Calculations on orthorhombic La5Ir2Sb (lanthanum iridium antimonide) in #69 with HSE06 yield a D(E) averaged from about 0.4 eV below to about 0.4 eV above E_F of 0.721 states/eV per atom.
Calculations on WMo2Si6 in Fmmm with SevenNet-0 (machine-learned potential) yield a shear modulus (VRH average) of 58.22 GPa, a VRH Young's modulus of 159.8 GPa, a Voigt-Reuss-Hill Poisson ratio ν_VRH of 0.372, a longitudinal sound velocity v_l (polycrystalline) of 6.240 km s⁻¹, a transverse wave speed c_T in a polycrystalline solid of 2.814 km s⁻¹ and an elastic-constant Debye temperature T_D of 395.3 K.
With r²SCAN, we obtain for a substitutional lanthanum atom (La_W) (12-fold site) in A15 tungsten (6.25% La) a D(E) averaged from about 0.4 eV below to about 0.4 eV above E_F of 0.639 states/eV per atom.
With PBEsol, we obtain for orthorhombic TiFeH (titanium iron hydride) in #51 a D(E) averaged from about 0.4 eV below to about 0.4 eV above E_F of 0.623 states/eV per atom, a shear modulus (VRH average) of 86.11 GPa, a VRH Young's modulus of 226.2 GPa, a Voigt-Reuss-Hill Poisson ratio ν_VRH of 0.314, a longitudinal sound velocity v_l (polycrystalline) of 7.046 km s⁻¹ and a transverse wave speed c_T in a polycrystalline solid of 3.672 km s⁻¹.
Calculations on a 2D form of orthorhombic ordered HfS0.5Se1.5 in #31 (3 layers) with HISS (remark: doubtful) yield an EA of 4.89 eV.
With vdW-DF-C09, we obtain for a (110) slab of monoclinic C5V6 in #12 (12.5 Å film) a work function Φ of 3.22 eV.
Calculations on neutral argon at an interstitial site (Ar_i) in monoclinic ZrVO4 (zirconium vanadium oxide) in #12 (36-atom cell, from the pure elements) with r2SCAN+rVV10 (remark: doubtful: it includes the strain energy of another functional's geometry) yield a defect formation energy of 0.89 eV.
Calculations on trigonal CF2N2Sr2 in #164 with SevenNet-l3i5+D3(BJ) (machine-learned potential) yield a shear modulus (VRH average) of 19.14 GPa, a VRH Young's modulus of 51.37 GPa, an elastic stiffness coefficient c11 of 85.34 GPa, an elastic stiffness coefficient c12 of 34.05 GPa, an elastic stiffness coefficient c13 of 37.83 GPa and an elastic stiffness coefficient c33 of 99.25 GPa.
Calculations on the (10-10) surface of HfAu2Al in P63/mmc (7.6 Å film) with WC yield a work function Φ of 4.32 eV.
With HSE06, we obtain for Ga substituting for Zn in FeZnO3 in R-3 (1 in 8) a D(E) averaged from about 0.4 eV below to about 0.4 eV above E_F of 0.097 states/eV per atom, a spin polarization ratio near the Fermi energy of 100 %, a total spin magnetic moment of the cell of 33 μ_B and a maximum spin magnetic moment on a single atom of 4.121 μ_B.
Calculations on a (11-20) slab of rhombohedral intermetallic NiAgCu2 in #160 (3.9 Å film) with PBEsol yield a work function Φ of 4.52 eV.
Calculations on trigonal Tl2LiMnH6 (thallium lithium manganese hydride) in #164 with rev-vdW-DF2 yield a net spin moment of 0.20 Bohr magnetons per atom.